Within DFT (r2SCAN), tetragonal Al₃Hg₂Ir₄ in I4/mmm is found to have a density of 15.05 g/cm³, an energy above competing phases of 107 meV/atom, a cohesive energy of 5.05 eV/atom and a states at Fermi level of 0.22 per eV per atom.

cubic Co₁₆MoNb₁₅Ge₁₂Si₄ in I4̄3m was studied in DFT (r2SCAN), where its density equals 7.87 g/cm³, its energy above competing phases equals 36 meV/atom, its cohesive energy equals 5.57 eV/atom and its states at Fermi level equals 0.23 per eV per atom.

Within r2SCAN+rVV10, tetragonal GaInCdS₄ in I4̄ is found to have a density of 4.16 g/cm³, an energy above competing phases of 28 meV/atom and a cohesive energy of 3.56 eV/atom. As measured, GaInCdS4 (hexagonal) has a density of 4.23 g/cm³ (directly measured density).

Within DFT (r2SCAN), ScCuSb in P-6m2 is found to have a density of 6.44 g/cm³, an energy above competing phases of 72 meV/atom, a cohesive energy of 4.16 eV/atom and a states at Fermi level of 0.22 per eV per atom.